Simulation summary

α-quartz SiO<sub>2</sub>, chromium-for-silicon substitution (Cr<sub>Si</sub>), charge 0, spin 1, about C2 symmetry, nucleus: O with 1 Si at 1.62 Å and 1 Cr at 1.74 Å, 1.74 Å from the atom with the most spin, mean of 2 alike, the higher in isotropic coupling's size of 2 such; DD-PBE0 on HSE06 geometries; ¹⁷O isotropic hyperfine coupling constant 2.11 MHz; oxygen-17 anisotropic hyperfine constant b, defined by A∥ = a + 2b 3.20 MHz; e²qQ/h for ¹⁷O -4.55 MHz; spin-up minus spin-down electron count in the atom's Voronoi cell 0.031 electrons
the reaction Mo(NH2)(CO)2* → Mo(CO)2* + NH2* on Mo/N-terminated β-Mo2N(001); optB88-vdW//rev-vdW-DF2 (remark: this method puts whole depositions too far uphill; the surface itself rearranges); energy of reaction with all species adsorbed separately 0.32 eV
gas-phase NO⁺ formation via e⁻ + Rh(CO)(NO) → Rh(CO) + NO⁺ + 2e⁻; PBE0-D3(BJ)//ωB97X-D3(BJ) (remark: not checked against measurements); E<sub>th</sub> (thermochemical, 0 K) 11.87 eV
Ru(0001), with a quarter layer of O in hcp hollows (2×2), surface Ru atom (bonded to O, H and 9 Ru; 1.2 Å below the adsorbate-free surface's top heavy atom; one of 3 alike) beside intact adsorbed SiH(NMe2)3, coverage 0.99 per nm²; r2SCAN on r2SCAN+rVV10 geometries (remark: at best metastable, as a reacted form is lower); net Bader charge of the ruthenium atom in the ground state 0.24 e; Bader charge of Ru with the core hole (hole charge included) -0.07 e